Calculated properties

crystal, case, functional, remark, shortest bond length Ni-Si [Å], longest bond length Ni-Si [Å], bond length Ni-I (to the adsorbate) [Å], bond length Ni-Ti (to the adsorbate) [Å]
"bare NiSi(010), in the setting Pnma, whose b is the shortest axis", "surface Ni atom (bonded to 4 Si, and to I and Ti of the adsorbate; 0.2 Å above the adsorbate-free surface's top heavy atom) beside intact adsorbed TiI4, coverage 0.89 per nm²", r2SCAN+rVV10, "the thin slab distorts; the surface is metastable, as it has a lower form; partly dissociated, with a bond stretched by over 18%; at best metastable, as a reacted form is lower", 2.26, 2.38, 2.60, 2.68